- La3Co2Ni4 in C2/m, Ba substituting for La (site 2 of 2), 1 in 9: DFT (r2SCAN) D(E) averaged from about 0.4 eV below to about 0.4 eV above E$_{F}$ 0.809 states/eV per atom
- L12 Pd$_{3}$Fe in Pm$\bar{3}$m, $\mathrm{Ta_{Pd}}$ center, sublattice concentration 1/24: DFT-PBEsol (remark: doubtful: the average over energy may be far from the value at the Fermi level itself, and can even change the other way) D(E) averaged from about 0.4 eV below to about 0.4 eV above E$_{F}$ 0.972 states/eV per atom, near-E$_{F}$ spin polarization -53.81 %
- ordered MgPt$_{2}$Al$_{1.5}$Ga$_{0.5}$ in Pmm2: DFT-PBEsol D(E) averaged from about 0.4 eV below to about 0.4 eV above E$_{F}$ 0.387 states/eV per atom, energy relative to the composition-weighted average of MgPt$_{2}$Ga$_{2}$ and MgPt$_{2}$Al$_{2}$ in their Pmmn forms -1.802 meV/atom
- Al$_{3}$Ta$_{2}$Hf$_{4}$C$_{3}$ in C2/c, $\mathrm{V_{Al}}$ (q = 0) center (site 1 of 2), supercell of 24 atoms: r2SCAN+SOC D(E) averaged from about 0.4 eV below to about 0.4 eV above E$_{F}$ 0.435 states/eV per atom
- Co$_{4}$YBaP$_{4}$ in P4/mmm, $\mathrm{V_{Y}}$ (q = 0) center, supercell of 40 atoms: DFT-PBEsol D(E) averaged from about 0.4 eV below to about 0.4 eV above E$_{F}$ 0.737 states/eV per atom, near-E$_{F}$ spin polarization 6.26 %, net spin magnetic moment per cell 2.382 Bohr magnetons, largest single-site spin moment (m$_{max}$) 0.160 Bohr magnetons
- Mn$_{8}$Si in I4/mmm, $\mathrm{V_{Mn}}$ (q = 0) center (next to 11 Mn and 1 Si), supercell of 27 atoms: DFT (r2SCAN) (remark: doubtful: the cells may be in different spin or electronic states, so their differences needn't come from the stated change) D(E) averaged from about 0.4 eV below to about 0.4 eV above E$_{F}$ 0.849 states/eV per atom, net spin magnetic moment per cell 25.45 Bohr magnetons, largest single-site spin moment (m$_{max}$) 2.727 Bohr magnetons
- blue gold (In$_{2}$Au), $\mathrm{Bi_{In}}$ center, sublattice concentration 1/16: hybrid DFT (HSE06) D(E) averaged from about 0.4 eV below to about 0.4 eV above E$_{F}$ 0.306 states/eV per atom
- NiSi2 in Fm-3m, Cu substituting for Si, 1 in 32: BEEF-vdW (remark: doubtful) D(E) averaged from about 0.4 eV below to about 0.4 eV above E$_{F}$ 0.292 states/eV per atom
- RuCo3CuAl3 in P4mm: DFT (r2SCAN) D(E) averaged from about 0.4 eV below to about 0.4 eV above E$_{F}$ 0.560 states/eV per atom, near-E$_{F}$ spin polarization -38.64 %, largest single-site spin moment (m$_{max}$) 2.002 Bohr magnetons
- Ni2Au3CuSn6 in P-31m: hybrid DFT (HSE06) D(E) averaged from about 0.4 eV below to about 0.4 eV above E$_{F}$ 0.311 states/eV per atom
- In$_{2}$V$_{4}$CN in P$\bar{3}$m1, $\mathrm{O_{C}}$ center, sublattice concentration 1/4: DFT (LDA) D(E) averaged from about 0.4 eV below to about 0.4 eV above E$_{F}$ 0.830 states/eV per atom
- Co$_{3}$Se$_{4}$ in I4$_{1}$/amd, $\mathrm{Sb_{Se}}$ center, sublattice concentration 1/16: DFT (LDA) D(E) averaged from about 0.4 eV below to about 0.4 eV above E$_{F}$ 0.736 states/eV per atom
- Ge$_{3}$Si$_{6}$C in Imm2: GFN1-xTB (tight binding) (remark: doubtful: the average over energy may be far from the value at the Fermi level itself, and can even change the other way) D(E) averaged from about 0.4 eV below to about 0.4 eV above E$_{F}$ 0.090 states/eV per atom
- ordered Si$_{0.5}$Ge$_{0.2}$Sn$_{0.3}$ in Imm2: DFT-PBEsol D(E) averaged from about 0.4 eV below to about 0.4 eV above E$_{F}$ 0.070 states/eV per atom
- CdSc$_{26}$N$_{27}$ in Fm$\bar{3}$m: hybrid DFT (HSE06) D(E) averaged from about 0.4 eV below to about 0.4 eV above E$_{F}$ 0.119 states/eV per atom
- Sr4Ti4O11 in Pmm2, neutral Sr vacancy (site 1 of 4), 38-atom cell: DFT (r2SCAN) D(E) averaged from about 0.4 eV below to about 0.4 eV above E$_{F}$ 0.151 states/eV per atom, near-E$_{F}$ spin polarization 33.92 %, net spin magnetic moment per cell 1.985 Bohr magnetons, largest single-site spin moment (m$_{max}$) 0.184 Bohr magnetons